At the r2SCAN+rVV10 level, an isolated slab with 8 metal-atom layers built from bulk non-polar Pbcn HfO₂ in the (101) orientation (4.9 x 5.7 x 5.2 Å reference cell for hkl, uncovered surfaces) (remark: not checked against measurements; the k-mesh can miss a band edge) shows an ionisation energy (mean of both faces) of 6.82 eV, an electron affinity (mean of both faces) of 2.36 eV and a theoretical band gap (counting any surface states) of 4.46 eV. According to r2SCAN+rVV10, the 8-cation-layer free-standing (111) slab of cubic P4̄3m ZrO₂ (unpassivated, symmetry enforced) (remark: the same calculation in HSE06 missed its lab check; keeps its phase only while its symmetry is held; the k-mesh can miss a band edge) has an ionisation energy (from the bulk band edge, face with the higher vacuum level) of 7.64 eV and an ionisation energy (from the bulk band edge, face with the lower vacuum level) of 7.56 eV. According to r2SCAN+rVV10, a free-standing (1̄01) slab of monoclinic (P21/c) Hf₀.₅Zr₀.₅O₂ with 8 cation layers (3 H₂O adsorbed on each side of the slab per 35 Å² cell, alternating Hf and Zr cation planes) (remark: the same calculation in HSE06 missed its lab check; sensitive to the arrangement of H; the k-mesh can miss a band edge) has an ionisation energy (from the bulk band edge, mean of both faces) of 6.34 eV.